First-principles data

Crystal & Symmetry & Functional & Result \\
\hline
Br$_5$P & Pbcm, No. 57 & r2SCAN + spin-orbit coupling & valence spin splitting 0.00 meV; valence spin splitting coefficient α 0.00 eV Å; conduction spin splitting 0.00 meV; conduction spin splitting coefficient α 0.00 eV Å \\
In$_2$SSe$_2$ & I4$_1$md, No. 109 & r2SCAN + spin-orbit coupling & valence spin splitting 0.00 meV; conduction spin splitting 2 meV; conduction spin splitting coefficient α 0.19 eV Å \\
Rb2InGaF6 & R-3 & r2SCAN + spin-orbit coupling & valence spin splitting 0.00 meV; valence spin splitting coefficient α 0.00 eV Å; conduction spin splitting 0.00 meV; conduction spin splitting coefficient α 0.00 eV Å \\
O$_9$S$_3$Sr & P2$_1$, No. 4 & r2SCAN + spin-orbit coupling & valence spin splitting 0.00 meV; conduction spin splitting 0.00 meV \\
BaO$_4$SiZn & P6$_3$, No. 173 & r2SCAN + spin-orbit coupling & valence spin splitting 15 meV; conduction spin splitting 0.00 meV \\
Ca$_2$Cs$_3$H$_7$ & I4/mmm, No. 139 & r2SCAN + spin-orbit coupling & valence spin splitting 0.00 meV; valence spin splitting coefficient α 0.00 eV Å; conduction spin splitting 0.00 meV; conduction spin splitting coefficient α 0.00 eV Å \\
BaO & P6$_3$/mmc, No. 194 & r2SCAN + spin-orbit coupling & valence spin splitting 0.00 meV; valence spin splitting coefficient α 0.00 eV Å; conduction spin splitting 0.00 meV; conduction spin splitting coefficient α 0.00 eV Å \\
MoO$_5$Te & Cc, No. 9 & r2SCAN + spin-orbit coupling & valence spin splitting 2 meV; valence spin splitting coefficient α 0.06 eV Å; conduction spin splitting 21 meV \\
Re$_6$S$_{11}$Sr$_2$ & R$\bar{3}$c, No. 167 & r2SCAN + spin-orbit coupling & valence spin splitting 0.00 meV; valence spin splitting coefficient α 0.00 eV Å; conduction spin splitting 0.00 meV; conduction spin splitting coefficient α 0.00 eV Å \\
S$_3$Sc$_2$ & R$\bar{3}$m, No. 166 & r2SCAN + spin-orbit coupling & valence spin splitting 0.00 meV; valence spin splitting coefficient α 0.00 eV Å; conduction spin splitting 0.00 meV; conduction spin splitting coefficient α 0.00 eV Å \\
H$_2$Ra$_2$Te & I4/mmm, No. 139 & r2SCAN + spin-orbit coupling & valence spin splitting 0.00 meV; valence spin splitting coefficient α 0.00 eV Å; conduction spin splitting 0.00 meV; conduction spin splitting coefficient α 0.00 eV Å \\
K2TlCdF5 & Immm & r2SCAN + spin-orbit coupling & valence spin splitting 0.00 meV; valence spin splitting coefficient α 0.00 eV Å; conduction spin splitting 0.00 meV; conduction spin splitting coefficient α 0.00 eV Å \\
C$_{14}$H$_{12}$N$_2$S$_4$ & P2$_1$/c, No. 14 & r2SCAN + spin-orbit coupling & valence spin splitting 0.00 meV; valence spin splitting coefficient α 0.00 eV Å; conduction spin splitting 0.00 meV; conduction spin splitting coefficient α 0.00 eV Å \\
C11H8Cl4N3ORe & P-1 & r2SCAN + spin-orbit coupling & valence spin splitting 0.00 meV; valence spin splitting coefficient α 0.00 eV Å; conduction spin splitting 0.00 meV; conduction spin splitting coefficient α 0.00 eV Å \\
N$_3$Sr$_3$Ta & P6$_3$/m, No. 176 & r2SCAN + spin-orbit coupling & valence spin splitting 0.00 meV; valence spin splitting coefficient α 0.00 eV Å; conduction spin splitting 0.00 meV; conduction spin splitting coefficient α 0.00 eV Å \\
C$_6$H$_{12}$CaO$_{12}$S$_2$ & P$\bar{1}$, No. 2 & r2SCAN + spin-orbit coupling & valence spin splitting 0.00 meV; valence spin splitting coefficient α 0.00 eV Å; conduction spin splitting 0.00 meV; conduction spin splitting coefficient α 0.00 eV Å \\
CuPtGaO4 & Imma & r2SCAN + spin-orbit coupling & valence spin splitting 0.00 meV; valence spin splitting coefficient α 0.00 eV Å; conduction spin splitting 0.00 meV; conduction spin splitting coefficient α 0.00 eV Å \\
C$_{17}$H$_{16}$N$_2$O & P1, No. 1 & r2SCAN + spin-orbit coupling & valence spin splitting 0.00 meV; conduction spin splitting 0.00 meV \\
HNaO & Pbcm, No. 57 & r2SCAN + spin-orbit coupling & valence spin splitting 0.00 meV; valence spin splitting coefficient α 0.00 eV Å; conduction spin splitting 0.00 meV; conduction spin splitting coefficient α 0.00 eV Å \\
AsBrCaMg & R$\bar{3}$m, No. 166 & r2SCAN + spin-orbit coupling & valence spin splitting 0.00 meV; valence spin splitting coefficient α 0.00 eV Å; conduction spin splitting 0.00 meV; conduction spin splitting coefficient α 0.00 eV Å \\
C16H4N4Cl4 & P-1 & r2SCAN + spin-orbit coupling & valence spin splitting 0.00 meV; valence spin splitting coefficient α 0.00 eV Å; conduction spin splitting 0.00 meV; conduction spin splitting coefficient α 0.00 eV Å \\
F$_6$NO$_2$Ta & Cmmm, No. 65 & r2SCAN + spin-orbit coupling & valence spin splitting 0.00 meV; valence spin splitting coefficient α 0.00 eV Å; conduction spin splitting 0.00 meV; conduction spin splitting coefficient α 0.00 eV Å \\
Ag$_2$GaS$_4$Sc & I$\bar{4}$, No. 82 & r2SCAN + spin-orbit coupling & valence spin splitting 8 meV; conduction spin splitting 0.00 meV \\
C$_{12}$H$_{12}$Br$_2$N$_8$ & C2/c, No. 15 & r2SCAN + spin-orbit coupling & valence spin splitting 0.00 meV; valence spin splitting coefficient α 0.00 eV Å; conduction spin splitting 0.00 meV; conduction spin splitting coefficient α 0.00 eV Å \\